ordered BaMg0.5Cd0.5As2 (I-4m2)
functional: DFT (PBEsol)
volume: 26.1 Å3/atom

CoCu7 (P-6m2)
functional: PBEsol+SOC
electronic density of states near the Fermi level (within about 0.2 eV): 0.720 states/eV per atom
largest single-site spin moment (m_max): 1.117 μ_B
largest orbital moment magnitude on any atom: 0.104 μ_B

PbCu2SiTe4 (I222), in the BaCu2SiTe4 lattice
functional: B1WC
strong-absorption edge at α = 10 × 10⁴ cm⁻¹: 2.127 eV
reflectance R at λ = 589 nm: 37.46 %
refractive index at a wavelength of 589 nm: 4.108
extinction coefficient κ (λ = 589 nm): 0.428
refractive index at a wavelength of 193 nm: 1.436
extinction coefficient κ (λ = 193 nm): 2.068

Sr2CuNiO3Se (P4/nmm)
functional: MACE-MPA-0 (machine-learned potential)
lowest zone-centre optic mode frequency (negative when imaginary): 31.97 cm^-1

Mn2SnSe4 (I-42m), on the lattice of Mn2GeSe4
functional: DFT (PBEsol)
polycrystalline transverse sound velocity: 1.665 km/s
ΘD (elastic): 192.8 K

In6S2Se2Te5 (C2/m)
functional: r²SCAN+D3(BJ)
volume: 28.5 Å3/atom

MgTiCl6 (R-3)
functional: DFT (PBEsol)
volume: 22.0 Å3/atom

Ag6Si2O7 (P2/c)
functional: DFT (r2SCAN)
lattice parameter a: 7.952 angstrom
lattice constant b: 5.286 angstrom
lattice constant c: 10.59 angstrom
crystal density: 6.724 g/cm3
mean NN distance: 1.876 angstrom
minimum first-shell distance around Ag: 2.179 angstrom
experiment: density = 6.58 g/cm³ (monoclinic, single crystal)